First-principles data

With PBEsol (partly with r²SCAN force constants) + T-matrix and Boltzmann transport, we obtain for palladium at the gallium position in GaN (neutral defect with 3 unpaired electrons, concentration 1 × 10²⁰ cm⁻³) (remark: the same calculation in r2SCAN missed its lab check; leaves out scattering by the defect's spin or reorientation) a mean phonon-defect scattering rate at 1 THz (mass perturbation only) of 0.014 ns⁻¹, a mean phonon-defect scattering rate at 1.5 THz (mass perturbation only) of 0.079 ns⁻¹, a mean phonon-defect scattering rate at 2 THz (mass perturbation only) of 0.29 ns⁻¹, a mean phonon-defect scattering rate at 3 THz (mass perturbation only) of 2.6 ns⁻¹, a mean phonon-defect scattering rate at 4 THz (mass perturbation only) of 22 ns⁻¹ and a mean phonon-defect scattering rate at 6 THz (mass perturbation only) of 15 ns⁻¹.
Calculations on a titanium–vacancy defect pair (Ti_Zr–V_O) in monoclinic ZrO2 (P21/c) (charge 0, spin 1, on the O site with 3 Zr at a mean 2.09 Å, about C1 symmetry, nucleus: O with 3 Zr at 2.06 to 2.12 Å, 3.67 Å from the atom with the most spin) with r²SCAN on HSE06 geometries yield an electric quadrupole interaction constant eQV_zz/h of O-17 of 0.82 MHz and a net spin within the atom's Voronoi cell of 0.031 electrons.
Calculations on Na_i migration in HfC (Fm-3m) with RPBE on r²SCAN geometries (remark: not checked against measurements) yield a migration barrier in all three dimensions of 1.07 eV and a solution energy at the highest saddle point, relative to bulk Na of 10.01 eV.
With hybrid DFT (HSE06), we obtain for a lanthanum–lanthanum defect pair (La_Al–La_Al) in alpha-Al2O3 (defect charge -1, electron spin 1/2, point symmetry ~C1) a net unpaired spin on all aluminum atoms combined of 0.08 electrons, a net unpaired spin on all lanthanum atoms combined of 0.56 electrons and a net unpaired spin on all oxygen atoms combined of 0.37 electrons.
Calculations on a Ga atom (bonded to 4 O at 1.82 to 1.92 Å) in amorphous oxide of Ga and Zn in the atomic ratio 1:5 (pristine structure from quench run 5) with DFT (r2SCAN) (remark: such values missed their lab check; a learned potential made the glass) yield a NQCC C_Q for Ga-71 of -21.3 MHz and an asymmetry parameter of the nuclear quadrupole interaction of 0.86.
Calculations on CdTe (F-43m) with As on 6.25% of the Te sites (9.0×10²⁰ cm⁻³) (periodic array of neutral dopants, at the undoped r2SCAN+rVV10 lattice, no spin-orbit coupling) with DFT (r2SCAN) (remark: not checked against measurements) yield a Fermi level position below the valence band maximum of the undoped host at the same hole concentration with a jellium background of 0.196 eV.
With DFT (r2SCAN), we obtain for a Ga atom (bonded to 5 O; to 4 O without the defect; 2.98 Å from the defect) at interstitial H (charge -1; as a hydroxyl; nearest metals Ga at 2.4 Å, Ga at 2.4 Å, Ga at 2.6 Å, Ga at 2.9 Å and Ga at 3.0 Å) in amorphous oxide of Ga and Zn in the atomic ratio 2:1 (remark: not checked against measurements; a learned potential made the glass; metals trap two of the electrons; includes a lasting rearrangement of the glass; without the cell's charged background, about 0.2 eV higher per unit of positive charge; with the core hole its sign may differ) an initial-state Ga 1s core-level shift (CLS) from the mean Ga binding energy in the defect-free film of -0.28 eV and a Ga 1s binding energy shift without final-state effects, relative to the same atom in the absence of the defect of -0.43 eV.
Calculations on a sulfur–hydrogen defect pair (S_O–H_i) in m-HfO2 (on O bonded to 3 Hf at 2.08 Å on average, magnetization 1 μB per cell at charge +2 and 0 μB per cell at charge +1) with HISS (remark: it has rearranged away from the named sites; one charge is never the lowest (negative U); this method missed its lab check) yield a transition level ε(2+/+) measured from the VBM of 1.83 eV and a transition level ε(2+/+) measured down from the CBM of 4.74 eV.
With r²SCAN with a full core hole, we obtain for an O atom (neighbours Zn at 1.98 Å (which has 4 O), Zn at 1.99 Å (4 O), In at 2.18 Å (6 O), In at 2.18 Å (6 O)) in amorphous In-Ga-Zn-O (In:Ga:Zn = 1:1:2) (pristine structure from quench run 8, 1 eV line broadening, absolute energy scale set by the measured peak of ZnO) (remark: not checked against measurements; a learned potential made the glass) a cross section at the 1st of 2 maxima in the O K-edge NEXAFS spectrum of 1.03 Mb and an O K-edge XAS peak cross-section (peak 2 of 2) of 0.85 Mb.
With r²SCAN+rVV10, we obtain for wurtzite Al0.67Sc0.33N with Mg on 4.17% of the cation sites and Si on 4.17% of the cation sites (stress-free, one quasi-random Al28Sc16Si2Mg2N48 cell, uniform polarization reversal through the layered hexagonal structure) (remark: this method missed its lab check; real films switch at far lower fields) a forward-switching intrinsic Ec, from the steepest gradient of the energy–polarization path of 11.8 MV/cm and a theoretical intrinsic coercivity from the steepest slope of the polarization-reversal path, backward of 12.1 MV/cm.
Calculations on an In atom (bonded to 6 O at 2.11 to 2.41 Å) in amorphous In-Ga-Zn-O (In:Ga:Zn = 10:1:1) (pristine structure from quench run 6) with DFT (r2SCAN) (remark: such values missed their lab check, which had only other elements; a learned potential made the glass) yield a ¹¹⁵In NMR quadrupolar coupling parameter C_Q of 336 MHz and an asymmetry parameter of the nuclear quadrupole interaction of 0.61.
Calculations on an O atom (neighbours Zn at 1.94 Å (which has 4 O), Zn at 2.03 Å (4 O), Zn at 2.11 Å (4 O), In at 2.13 Å (6 O); 3.46 Å from the defect) at an O vacancy (charge +2; the missing O was bonded to 2 In and 2 Zn; nearest metals Zn at 2.1 Å, In at 2.2 Å, In at 2.3 Å, Zn at 2.5 Å and Ga at 2.7 Å) in amorphous InGaZnO4 quenched at 3 K/ps with LAK with a full core hole on r²SCAN geometries (remark: such values missed their lab check; a learned potential made the glass; includes a lasting rearrangement of the glass) yield an O K-edge absorption onset shift relative to the same atom without the defect of 0.34 eV and an O K-edge XAS centroid shift vs. the same atom in the defect-free structure of -0.15 eV.